* SrAuBi (space group P6_3/mmc): r2SCAN+rVV10 L* value 79, CIELAB a* 1, CIELAB b* 0.00, C* (CIELAB color) 1
* ScRu4Sn3 (space group I4/mmm): DFT (r2SCAN) electric field gradient V_zz at Sc -0.43 ×10²¹ V/m², Sc quadrupolar asymmetry parameter η_Q 0.00, Sc quadrupolar coupling magnitude 2.30 MHz, highest nuclear quadrupole resonance frequency of scandium 0.492 MHz, electric field gradient V_zz at Ru 0.90 ×10²¹ V/m², Ru quadrupolar asymmetry parameter η_Q 0.07
* Y4ZrPd15 (space group P4/mmm): DFT (r2SCAN) real dielectric function ε_1(633 nm) 23, ε″(633 nm) 21
* Mg2GeO4 (space group Fddd): DFT (r2SCAN) electric field gradient V_zz at Mg -2.97 ×10²¹ V/m², Mg quadrupolar asymmetry parameter η_Q 0.07, Mg quadrupolar coupling magnitude 14.3 MHz, highest nuclear quadrupole resonance frequency of magnesium 4.29 MHz, electric field gradient V_zz at Ge -6.00 ×10²¹ V/m², Ge quadrupolar asymmetry parameter η_Q 0.50